Simulation summary

DFT-PBE run on Ag-Cu-Ni-Sn compound AgCuNiSn [Pmn2₁], (100) surface, film thickness 6.7 Å finished: average nearest-neighbor distance ⟨dNN⟩ = 2.669 Å, slab thickness between the outermost nuclei = 4.855 Å, shortest interatomic contact = 2.617 Å
DFT-PBE run on rutile vanadium dioxide, (001) surface, film thickness 5.7 Å finished: average nearest-neighbor distance ⟨dNN⟩ = 1.782 Å, slab thickness between the outermost nuclei = 4.492 Å, shortest interatomic contact = 1.750 Å
DFT-PBEsol run on tungsten iridium oxide (WIrO₄) [Cmmm], (100) surface, film thickness 13.1 Å finished: average nearest-neighbor distance ⟨dNN⟩ = 1.944 Å, slab thickness between the outermost nuclei = 12.75 Å, shortest interatomic contact = 1.827 Å
DFT-PBE run on barium nickel phosphide (BaNi₂P₂) [I4/mmm], (101) surface, film thickness 3.8 Å finished: average nearest-neighbor distance ⟨dNN⟩ = 2.363 Å, slab thickness between the outermost nuclei = 2.493 Å, shortest interatomic contact = 2.168 Å
DFT (r2SCAN) run on Ga₃As₂P [I-4m2], (100) surface, film thickness 10.0 Å finished: average nearest-neighbor distance ⟨dNN⟩ = 2.391 Å, slab thickness between the outermost nuclei = 8.437 Å, shortest interatomic contact = 2.328 Å
DFT-PBEsol run on hafnium tantalum nitride (HfTaN₂) [P-6m2], (11-20) surface, film thickness 9.0 Å finished: average nearest-neighbor distance ⟨dNN⟩ = 2.126 Å, slab thickness between the outermost nuclei = 7.558 Å, shortest interatomic contact = 2.011 Å
DFT-PBEsol run on hafnium tin sulfide (HfSnS₄) [Imma], (110) surface, film thickness 7.7 Å finished: average nearest-neighbor distance ⟨dNN⟩ = 2.439 Å, slab thickness between the outermost nuclei = 5.893 Å, shortest interatomic contact = 2.399 Å
DFT-PBE run on HfZr2N3 [I4/mmm], (001) surface, 13.7 Å film finished: average nearest-neighbor distance ⟨dNN⟩ = 2.239 Å, slab thickness between the outermost nuclei = 11.52 Å, shortest interatomic contact = 2.150 Å
DFT (LDA) run on Pb3SSeTe [P3m1], (11-20) surface, 6.4 Å film finished: average nearest-neighbor distance ⟨dNN⟩ = 2.741 Å, slab thickness between the outermost nuclei = 4.530 Å, shortest interatomic contact = 2.515 Å
DFT-PBEsol run on scandium gallium nitride (ScGaN₂) [Fd-3m], (001) surface, film thickness 6.5 Å finished: average nearest-neighbor distance ⟨dNN⟩ = 2.132 Å, slab thickness between the outermost nuclei = 4.397 Å, shortest interatomic contact = 2.107 Å
DFT-PBEsol run on CsBSe₃ [P2₁/c], (001) surface, film thickness 5.9 Å finished: average nearest-neighbor distance ⟨dNN⟩ = 2.297 Å, slab thickness between the outermost nuclei = 7.260 Å, shortest interatomic contact = 1.891 Å
DFT-PBE run on Ta-W compound TaW₂ [Fmmm], (001) surface, film thickness 20.4 Å finished: average nearest-neighbor distance ⟨dNN⟩ = 2.742 Å, slab thickness between the outermost nuclei = 18.09 Å, shortest interatomic contact = 2.726 Å
DFT-PBE run on monoclinic Nb₆C₅, (110) surface, film thickness 9.1 Å finished: average nearest-neighbor distance ⟨dNN⟩ = 2.092 Å, slab thickness between the outermost nuclei = 8.023 Å, shortest interatomic contact = 2.030 Å
DFT-PBE run on La-Au-Zn compound La₂AuZn [P4/mmm], (110) surface, film thickness 10.7 Å finished: average nearest-neighbor distance ⟨dNN⟩ = 3.134 Å, slab thickness between the outermost nuclei = 8.030 Å, shortest interatomic contact = 3.086 Å
DFT-PBEsol run on Mo-Co compound MoCo [P4/mmm], (101) surface, film thickness 17.0 Å finished: average nearest-neighbor distance ⟨dNN⟩ = 2.544 Å, slab thickness between the outermost nuclei = 14.75 Å, shortest interatomic contact = 2.487 Å
DFT-PBE run on α-cristobalite SiO2 [P41212], (001) surface, 12.4 Å film finished: average nearest-neighbor distance ⟨dNN⟩ = 1.604 Å, slab thickness between the outermost nuclei = 11.64 Å, shortest interatomic contact = 1.523 Å
rev-vdW-DF2 run on Pt₂SSe₃ [Pm], nanosheet, 1L finished: average nearest-neighbor distance ⟨dNN⟩ = 2.465 Å, distance between the outermost atomic planes = 2.737 Å, cell parameter a = 3.669 Å, lattice constant b = 6.355 Å
DFT-PBE run on In₂GaP₂As [Imm2], (100) surface, film thickness 6.2 Å finished: average nearest-neighbor distance ⟨dNN⟩ = 2.461 Å, slab thickness between the outermost nuclei = 4.611 Å, shortest interatomic contact = 2.339 Å
DFT-PBE run on trigonal Te [P3121], (10-11) surface, 18.9 Å film finished: average nearest-neighbor distance ⟨dNN⟩ = 2.866 Å, slab thickness between the outermost nuclei = 16.52 Å, shortest interatomic contact = 2.796 Å
DFT-PBEsol run on TiPdSi2 [Pmc21], (010) surface, 4.8 Å film finished: average nearest-neighbor distance ⟨dNN⟩ = 2.411 Å, slab thickness between the outermost nuclei = 3.963 Å, shortest interatomic contact = 2.349 Å
DFT-PBE run on RuIr [P4/mmm], (110) surface, 7.7 Å film finished: average nearest-neighbor distance ⟨dNN⟩ = 2.605 Å, slab thickness between the outermost nuclei = 5.595 Å, shortest interatomic contact = 2.597 Å
DFT-PBEsol run on fcc gold, (111) surface, film thickness 11.8 Å finished: average nearest-neighbor distance ⟨dNN⟩ = 2.889 Å, slab thickness between the outermost nuclei = 9.433 Å, shortest interatomic contact = 2.881 Å
DFT-PBEsol run on Cd₂Hg₂SeTe₃ [P3m1], (11-20) surface, film thickness 4.5 Å finished: average nearest-neighbor distance ⟨dNN⟩ = 2.674 Å, slab thickness between the outermost nuclei = 2.926 Å, shortest interatomic contact = 2.553 Å
DFT-PBE run on alumina (Al₂O₃) [R-3], (11-20) surface, film thickness 4.8 Å finished: average nearest-neighbor distance ⟨dNN⟩ = 1.752 Å, slab thickness between the outermost nuclei = 4.129 Å, shortest interatomic contact = 1.705 Å